Si2CN4 (silicon carbodiimide nitride) (Aea2, No. 41), silicon-site iron | DFT-HSE06 (remark: a charge may not be stable; this method missed its lab check) | max. stable charge state q 1 e